Computed values

Task: estimate the HSE06, with the vacuum from r2SCAN+rVV10 result for the (001) surface of Zn2P2S6 (C2/m) (against: water).
Answer: ionization energy (HSE06) 6.64 eV and electron affinity (EA) from the HSE06 hybrid functional 3.33 eV